DFT-r2SCAN predicts that interstitial H at the metastable form of the coincidence interface of IrAl(110) with O-terminated α-quartz SiO2(0001) (Γ = 1/1.27 atoms/nm², 10:6 interface supercell, twisted by 0°, SiO2 lattice strained 1.4% and -0.6%) (remark: not checked against measurements; an idealized interface, with no sites tried inside the SiO2; the partner has distorted; the clean interface may be only metastable; the host has moments that may be an artifact) has a minimum segregation energy over all sites, referenced to an interstitial site in bulk IrAl (negative = attractive) of -2.69 eV.
RPBE gives N interstitial solute at the Sigma 3 (112) symmetric tilt grain boundary with [1-10] tilt axis in CsCl-type IrAl (one solute per 0.88 nm² of boundary area) (remark: not checked against measurements) a minimum segregation energy over all sites, referenced to an interstitial site in bulk IrAl (negative = attractive) of -1.82 eV.